crystal & symmetry & method & formation energy [eV atom⁻¹] \\
\hline
BaTl₂MoWO₈ & R3m, no. 160 & PBEsol & -2.07 \\
K2SiAsP & Ima2 & PET-OMAD-S (machine-learned potential) & -0.47 \\